Crystal & System & Functional & Remark & Core-level Hf 4f7/2 binding-energy shift (relative to the substrate's own line) [eV] \\
\hline
aminated monoclinic HfO2(001), with 3.8 bridging NH2 and 3.8 bridging OH per nm² & Hf atom (in C6H18HfN3; bonded to 3 N, and to N and 2 O of the surface) of the adsorbed product of the step N-H* + Hf(NMe2)4 → N-Hf(NMe2)3* + HNMe2, coverage 0.95 per nm² & HSE06 ΔSCF on r2SCAN+rVV10 geometries & its lab check passed, but had no case like this; the surface is metastable, as it has a lower form; the product may have lower forms; less sure for a transition metal in a compound & -0.92 \\